Calculations on OH on Ir(100) (surface cell area 1.19 nm²) with rev-vdW-DF2 (remark: at best metastable in rev-vdW-DF2) yield a mean formation energy per adsorbate (15.1 per nm², against H2O(g) and H2(g)) of 0.05 eV.